{"formula": "reaction Si3H8* → SiH3SiH2* + SiH3* on Si-terminated tetragonal MoSi2(112) precovered with 16.9 Si per nm²", "case": "1.24 nm² cell", "xc": "rev-vdW-DF2", "remark": "this method missed its lab check on clean surfaces' barriers; the layer has a lower arrangement that the search missed; the surface itself rearranges; counts from the reactant's rearranged layer", "energy of the transition state relative to the gas-phase reactant [eV]": 0.11, "energy of the transition state less that on the clean surface, both relative to the gas [eV]": 0.13}
{"formula": "Cu2O(100) model of the Cu native oxide, with 5.6 bridging OH sites per nm²", "case": "pyridine adsorbed, 1.43 nm² cell", "xc": "optB88-vdW//r2SCAN+rVV10", "remark": "not checked against measurements", "molecular adsorption energy (negative if bound) [eV]": -0.78}
{"formula": "process WFCl3(g) + e⁻ → WCl3(g) + F⁺(g) + 2e⁻", "xc": "CCSD(T)//ωB97X-D3(BJ)", "remark": "not checked against measurements", "thermochemical threshold energy at 0 K [eV]": 22.33}
{"formula": "bare hexagonal La2O3(0001)", "case": "Cl atom (in Cl3Hf; bonded to Hf, and to La of the surface) of the adsorbed product of the step HfCl4 → HfCl3* + Cl*, coverage 0.83 per nm²", "xc": "r2SCAN ΔSCF on r2SCAN+rVV10 geometries", "remark": "its lab check passed, but had no case like this; the product may have lower forms; a little less sure, as it converged slowly", "core-level Cl 2p3/2 binding energy (from the vacuum level of the adsorbate-free surface, calibrated to one measured line) [eV]": 203.39}
{"formula": "Ru substituting for Al at the Σ5 (210)[001] symmetric tilt grain boundary in RuAl with the CsCl structure", "case": "substituting on the most open Al site, one antisite atom per 1.19 nm²", "xc": "DFT-r2SCAN", "remark": "not checked against measurements", "segregation energy from a substitutional site in bulk RuAl (negative if bound) [eV]": -0.53}
{"formula": "the reaction HI* → H* + I* on Al-terminated Al3Ti(110)", "xc": "harmonic transition-state theory on r2SCAN+rVV10//rev-vdW-DF2", "remark": "the same calculation in rev-vdW-DF2 missed its lab check on barriers; the saddle has no imaginary mode on a rigid slab", "log10 of the forward rate constant in s⁻¹ (200 °C)": 12.5, "log10 of the forward rate constant in s⁻¹ (300 °C)": 12.4, "log10 of the forward rate constant in s⁻¹ (400 °C)": 12.3, "log10 of the backward rate constant in s⁻¹ (300 °C, per site at unit coverages)": -0.2, "log10 of the reaction probability per collision from the gas (300 °C)": -0.2}
{"formula": "gaseous Rh(CO)3(NO)", "xc": "PBE0-D3(BJ)", "dipole moment [D]": 0.07, "HOMO energy [eV]": -7.19, "computed HOMO-LUMO gap [eV]": 5.00, "zero-point energy [kJ/mol]": 82.4, "standard entropy at 298 K [J/(mol K)]": 417, "harmonic wavenumber of the strongest infrared band [cm-1]": 2132}
{"formula": "cubic copper", "sg": "Fm-3m, No. 225", "case": "decohesion at a (111) layer of yttrium atoms substituting for copper, 4.52 Y per nm² or 1 per 4 primitive cells of the plane, neutral cell, cut between atomic planes 2.06 Å apart", "xc": "PBEsol on rescaled r2SCAN geometries", "remark": "not checked against measurements", "change in the rigid work of separation per Y atom (from the pure crystal's) [eV]": -1.44, "peak traction (in rigid separation, estimated at r2SCAN's peak opening) [GPa]": 11.8, "relative change in the peak traction (from the pure crystal's, estimated at r2SCAN's peak opening) [%]": -50.2}
{"formula": "amorphous SiO2 on an amorphous InGaZnO4 substrate (structural model 2)", "case": "Zn atom (bonded to 4 O at 1.94 to 2.19 Å; 5.4 Å into the amorphous InGaZnO4 from the interface) in a stack", "xc": "HSE06 ΔSCF", "remark": "atoms' shifts narrowly missed their lab check; one small model of the interface", "core-level Zn 2p binding-energy shift (relative to the mean line inside the amorphous InGaZnO4) [eV]": 0.70}
{"formula": "isolated Ir adatom on Rh(111)", "xc": "transition-state theory on r2SCAN+rVV10 with PBEsol's prefactor", "remark": "this method missed its lab check on barriers; functionals disagree on its spin; the slab's magnetism may be an artefact", "rate per path of hopping in the easiest direction (25 °C) [s⁻¹]": 9.8e+08, "rate per path of hopping in the easiest direction (100 °C) [s⁻¹]": 4.6e+09, "rate per path of hopping in the easiest direction (250 °C) [s⁻¹]": 2.6e+10, "rate per path of hopping in the easiest direction (400 °C) [s⁻¹]": 7e+10}
{"formula": "F–Sr pair (neutral atoms, isolated)", "case": "lowest electronic state found", "xc": "scalar-relativistic r2SCAN", "highest occupied orbital energy (1 Å apart) [eV]": -2.43, "highest occupied orbital energy (1.1 Å apart) [eV]": -2.46, "highest occupied orbital energy (1.2 Å apart) [eV]": -2.52, "highest occupied orbital energy (1.3 Å apart) [eV]": -2.59, "highest occupied orbital energy (1.4 Å apart) [eV]": -2.67, "highest occupied orbital energy (1.5 Å apart) [eV]": -2.78}
{"formula": "the gas-phase dissociative ionization e⁻ + TaCl3I → TaCl2I + Cl⁺ + 2 e⁻", "xc": "PBE0-D3(BJ)//ωB97X-D3(BJ)", "remark": "not checked against measurements; a ground state's spin is unsure", "thermochemical threshold energy at 0 K [eV]": 17.42}
{"formula": "gas-phase reaction AlH2(NEt2) → AlH2 + NEt2", "xc": "PBE0-D3(BJ)", "Al-N distance to the leaving ligand in the reactant [Å]": 1.772, "total Wiberg-Mayer bond order to the leaving ligand": 0.99, "relaxed force constant of the bond that breaks [N/m]": 388, "Bader charge on the leaving ligand in the reactant [e]": -0.78, "electronic dissociation energy to unrelaxed fragments [kJ/mol]": 405}
{"formula": "reaction dmpd* + O* → CH3C(CH)CHC(CH2)CH3* + OH* on Ru(10-15)", "case": "dmpd: 2,4-dimethylpentadienyl", "xc": "RPBE//rev-vdW-DF2", "activation barrier from the separately adsorbed reactants [eV]": 1.86}
{"formula": "thermal ALD of RhSi on Si-terminated MnP-type RhSi(011) (b < a < c) using Rh(CH2CHCH2)3 followed by SiH2I2", "case": "doses: 10 Pa for 2 s then 100 Pa for 10 s, with 5 s purges", "xc": "a mean-field microkinetic model on rev-vdW-DF2 (worse than guessing on published processes)", "remark": "this model missed its lab check; growth from the precursor alone may be false; the precursor already loosens a ligand as it lands; the model has no sink for the precursor's carbon, so any that stays limits growth; by-products leave only because the model's crowding weakens their binding; self-limited growth", "net Rh growth per cycle (200 °C) [atoms/nm²]": 3.9, "net Si growth per cycle (200 °C) [atoms/nm²]": 5.1, "net Rh growth per cycle (300 °C) [atoms/nm²]": 3.6, "net Si growth per cycle (300 °C) [atoms/nm²]": 4.8}
{"formula": "wurtzite ZnO with Cd on 25% of the cation sites", "case": "stress-free, one quasi-random Zn36Cd12O48 cell, uniform polarization reversal through the layered hexagonal structure", "xc": "HSE06 on r2SCAN+rVV10 geometries", "remark": "not checked against measurements", "switching barrier [meV per formula unit]": 120.7}
{"formula": "SiH4 on fluorinated alpha-Al2O3(0001) with 15.3 bridge-bonded F per nm²", "case": "coverage 0.73 per nm², intact", "xc": "r2SCAN+rVV10", "shortest nonbonded distance from adsorbate Si to surface F [Å]": 3.54, "largest change in Si-H bond length on adsorption [Å]": 0.001}
{"formula": "a shorted capacitor of tetragonal (P4mm) KNbO3 (001) between Ru-ended RuAl(001) electrodes", "case": "17 cation planes thick, ending in NbO2, CsCl-type RuAl strained to fit the film, abrupt single-domain model", "xc": "spin-polarized r2SCAN+rVV10 on geometries relaxed without spin", "remark": "the same calculation in HSE06 missed its lab check; the electrode is strained by up to 5.8%; sensitive to the k-mesh; carriers spilled into the film in r2SCAN+rVV10, so barriers and fields reflect a pinned band edge, not the interface", "electron barrier (interface that the polarization points away from) [eV]": 0.48, "electron barrier (interface that the polarization points toward) [eV]": -0.40, "hole barrier (interface that the polarization points away from) [eV]": 1.50, "hole barrier (interface that the polarization points toward) [eV]": 2.37}
{"formula": "rutile TiO2 with 1 Ti replaced by Ba and 1 oxygen vacancy in a supercell of 8 formula units", "case": "lowest arrangement found, stress-free, space group Cm, the ideal rutile cell's axes a ≤ b, single domain at 0 K and fixed strain", "xc": "r2SCAN+rVV10 with PBEsol's Born charges and ε∞", "remark": "this method missed its lab check; the rutile cell is partly reconstructed; undoped rutile TiO2 comes out much too soft", "lowest principal static permittivity": 11.9, "middle principal static permittivity": 28.6, "highest principal static permittivity": 36.9}
{"formula": "one Ir atom on free-standing pristine monolayer 1H-NbS2", "xc": "rev-vdW-DF2", "remark": "not checked against measurements", "barrier to pass through the sheet from its deepest site [eV]": 2.92}
{"formula": "amorphous indium gallium zinc oxide with an atomic ratio of In:Ga:Zn = 2:3:1", "case": "O atom (bonded to 2 Ga and 1 Zn; 2.81 Å from the defect) at interstitial H (charge +1; as a hydroxyl; nearest metals Ga at 2.4 Å, In at 2.4 Å, Zn at 2.5 Å, Ga at 2.6 Å and Ga at 2.9 Å)", "xc": "DFT-r2SCAN", "remark": "not checked against measurements; a learned potential made the glass; without the cell's charged background, about 0.2 eV higher per unit of positive charge; with the core hole its sign may differ", "initial-state O 1s binding-energy shift (relative to its element's mean in the defect-free film) [eV]": -0.07, "initial-state O 1s binding-energy shift (relative to the same atom without the defect) [eV]": 0.46}
{"formula": "elementary step MoOI3* → MoOI2* + I* on O-covered Mo(110) with 8.0 preadsorbed O atoms per nm²", "case": "1.12 nm² cell", "xc": "harmonic transition-state theory on rev-vdW-DF2", "remark": "this method missed its lab check on clean surfaces' barriers; the layer rearranges into a higher form than its reference, and a lower one may exist; the barrier may be too high, as the path starts above the reactants' lowest state; the saddle has no imaginary mode on a rigid slab", "log10 of the forward rate constant in s⁻¹ (200 °C)": 6.2, "log10 of the forward rate constant in s⁻¹ (300 °C)": 7.3, "log10 of the forward rate constant in s⁻¹ (400 °C)": 8.1, "log10 of the backward rate constant in s⁻¹ (300 °C, per site at unit coverages)": 5.1}
{"formula": "polar orthorhombic (Pca21) Hf0.5Zr0.5O2 with Ge on 3.12% of the cation sites and uncompensated vacancies on 1.56% of the O sites", "case": "stress-free, one quasi-random Zr16Hf15GeO63 cell", "xc": "r2SCAN+rVV10", "volume per cation site [Å³]": 33.58, "mean polar displacement of the anions from their fluorite sites [Å]": 0.266}
{"formula": "Pd diffusion along the Σ5 (310)[001] symmetric tilt grain boundary in fcc Au", "xc": "RPBE", "remark": "the same calculation in r2SCAN missed its lab check; may depend on the cell's width", "energy of the Pd interstitial or interstitialcy above the most stable state of Pd there [eV]": 0.60}